DFT results

tetragonal InAlN2 (I-42d) / PBE0@PBE / theoretical smallest valence-to-conduction band gap at the same k-point 2.972 eV [measured: Al0.5In0.5N (alloy, wurtzite, P63mc): optical gap 2.56 eV (film, sputtered on sapphire, degenerate n-type 10^20-10^21 cm-3, Burstein-Moss shifted)]